First-principles data

Q: What does DFT (PBEsol) give for a (001) slab of reidite (ZrSiO4) [I4_1/a] (10.5 Å film)?
A: The average distance from each atom to its closest neighbor is 1.734 angstrom, the vertical distance between the film's topmost and bottommost nuclei is 9.543 angstrom and the minimum atomic pair distance r_min is 1.658 angstrom.

Q: What does DFT (PBE) give for a (11-20) slab of AuCu2 [P-3m1] (4.2 Å film)?
A: The average distance from each atom to its closest neighbor is 2.533 angstrom, the vertical distance between the film's topmost and bottommost nuclei is 2.938 angstrom and the minimum atomic pair distance r_min is 2.417 angstrom.

Task: estimate the DFT (PBE) result for a (110) slab of ordered Zn0.5Cd0.5O [P4/mmm] (4.6 Å film).
Answer: average distance from each atom to its closest neighbor 2.170 angstrom, vertical distance between the film's topmost and bottommost nuclei 2.482 angstrom and minimum atomic pair distance r_min 2.039 angstrom

Task: estimate the DFT (PBEsol) result for the (100) surface of FeCoNi [I4mm] (4.9 Å film).
Answer: average distance from each atom to its closest neighbor 2.346 angstrom, vertical distance between the film's topmost and bottommost nuclei 3.530 angstrom and minimum atomic pair distance r_min 2.262 angstrom

Task: estimate the DFT (PBE) result for a (110) film of GaN (about 8 Å thick, with Al for the outermost Ga).
Answer: average distance from each atom to its closest neighbor 1.888 angstrom, thickness between the outermost atoms 6.331 angstrom and first-neighbor distance from a substitutional site to the film's host atoms 1.809 angstrom

Task: estimate the DFT (PBE) result for a (010) slab of MnFeCo2 [Immm] (6.1 Å film).
Answer: average distance from each atom to its closest neighbor 2.430 angstrom, vertical distance between the film's topmost and bottommost nuclei 4.371 angstrom and minimum atomic pair distance r_min 2.390 angstrom

Q: What does DFT (PBEsol) give for a (11-20) slab of AuAg [R-3m] (4.3 Å film)?
A: The average distance from each atom to its closest neighbor is 2.800 angstrom, the vertical distance between the film's topmost and bottommost nuclei is 2.796 angstrom and the minimum atomic pair distance r_min is 2.761 angstrom.

Q: What does r2SCAN meta-GGA give for a (11-20) slab of Ba2N [R-3m] (9.8 Å film)?
A: The average distance from each atom to its closest neighbor is 2.534 angstrom, the vertical distance between the film's topmost and bottommost nuclei is 8.324 angstrom and the minimum atomic pair distance r_min is 2.456 angstrom.

Task: estimate the DFT (PBEsol) result for the (010) surface of Nb6AsP5 [Imm2] (5.0 Å film).
Answer: average distance from each atom to its closest neighbor 2.463 angstrom, vertical distance between the film's topmost and bottommost nuclei 3.383 angstrom and minimum atomic pair distance r_min 2.445 angstrom

Q: What does DFT (PBEsol) give for a (100) slab of Cu3Si [I4/mmm] (7.2 Å film)?
A: The average distance from each atom to its closest neighbor is 2.422 angstrom, the vertical distance between the film's topmost and bottommost nuclei is 5.294 angstrom and the minimum atomic pair distance r_min is 2.382 angstrom.

Task: estimate the DFT (PBEsol) result for a (001) slab of rock-salt InP [Fm-3m] (10.9 Å film).
Answer: average distance from each atom to its closest neighbor 2.683 angstrom, vertical distance between the film's topmost and bottommost nuclei 8.296 angstrom and minimum atomic pair distance r_min 2.678 angstrom

Q: What does DFT (PBE) give for a (100) slab of orthorhombic TiNiSi [Pnma] (9.2 Å film)?
A: The average distance from each atom to its closest neighbor is 2.380 angstrom, the vertical distance between the film's topmost and bottommost nuclei is 8.879 angstrom and the minimum atomic pair distance r_min is 2.238 angstrom.

Task: estimate the DFT (PBE) result for the (100) surface of NbReSi4 [C2/m] (4.0 Å film).
Answer: average distance from each atom to its closest neighbor 2.556 angstrom, vertical distance between the film's topmost and bottommost nuclei 2.525 angstrom and minimum atomic pair distance r_min 2.524 angstrom

Q: What does DFT (PBEsol) give for a film, in (110) orientation, of KCl (about 9 Å thick, with Rb for the outermost K)?
A: The average distance from each atom to its closest neighbor is 3.090 angstrom, the thickness between the outermost atoms is 6.694 angstrom and the first-neighbor distance from a substitutional site to the film's host atoms is 3.109 angstrom.

Task: estimate the DFT (PBE) result for a (110) slab of TiTaO4 [I4_1md] (7.1 Å film).
Answer: average distance from each atom to its closest neighbor 1.912 angstrom, vertical distance between the film's topmost and bottommost nuclei 6.756 angstrom and minimum atomic pair distance r_min 1.848 angstrom

Q: What does DFT (PBE) give for a (001) slab of PbGe5 [C2/m] (9.8 Å film)?
A: The average distance from each atom to its closest neighbor is 2.567 angstrom, the vertical distance between the film's topmost and bottommost nuclei is 8.848 angstrom and the minimum atomic pair distance r_min is 2.471 angstrom.

Task: estimate the DFT (PBEsol) result for a (110) slab of YNbPd [I4mm] (11.4 Å film).
Answer: average distance from each atom to its closest neighbor 2.773 angstrom, vertical distance between the film's topmost and bottommost nuclei 9.818 angstrom and minimum atomic pair distance r_min 2.545 angstrom

Task: estimate the r2SCAN meta-GGA result for the (010) surface of marcasite-type OsP2 [Pnnm] (14.7 Å film).
Answer: average distance from each atom to its closest neighbor 2.259 angstrom, vertical distance between the film's topmost and bottommost nuclei 13.40 angstrom and minimum atomic pair distance r_min 2.210 angstrom

Task: estimate the DFT (PBE) result for a film, in (111) orientation, of Au (about 12 Å thick, with Cu for the outermost Au).
Answer: average distance from each atom to its closest neighbor 2.708 angstrom, thickness between the outermost atoms 8.842 angstrom and first-neighbor distance from a substitutional site to the film's host atoms 2.651 angstrom

Q: What does DFT-LDA give for a (010) slab of CaHfPt2 [Amm2] (10.1 Å film)?
A: The average distance from each atom to its closest neighbor is 2.688 angstrom, the vertical distance between the film's topmost and bottommost nuclei is 8.956 angstrom and the minimum atomic pair distance r_min is 2.589 angstrom.

Task: estimate the r2SCAN meta-GGA result for a two-dimensional structure of Bi5SbTe2Se7.
Answer: average distance from each atom to its closest neighbor 2.898 angstrom, thickness between the outermost atoms 7.241 angstrom, a 4.192 angstrom, lattice parameter b 21.80 angstrom, average distance d_avg from Te to the 3 nearest atoms 3.191 angstrom and average distance d_avg from Se to the 3 nearest atoms 2.891 angstrom

Q: What does DFT (PBEsol) give for the (10-10) surface of In3Al3SbP2As3 [P31m] (12.4 Å film)?
A: The average distance from each atom to its closest neighbor is 2.455 angstrom, the vertical distance between the film's topmost and bottommost nuclei is 11.30 angstrom and the minimum atomic pair distance r_min is 2.310 angstrom.

Task: estimate the DFT (PBE) result for the (100) surface of Mg5ZnO6 [C2/m] (4.5 Å film).
Answer: average distance from each atom to its closest neighbor 2.084 angstrom, vertical distance between the film's topmost and bottommost nuclei 3.003 angstrom and minimum atomic pair distance r_min 2.055 angstrom

Q: What does DFT (PBE) give for a (11-20) slab of ordered Ga0.25In0.75As [R3m] (6.5 Å film)?
A: The average distance from each atom to its closest neighbor is 2.595 angstrom, the vertical distance between the film's topmost and bottommost nuclei is 4.915 angstrom and the minimum atomic pair distance r_min is 2.456 angstrom.